[r²SCAN+SOC] Mg3ZrCu4 (R-3m), Sc substituting for Zr, 1 in 4: DOS within ~0.4 eV of EF = 0.422 states/eV per atom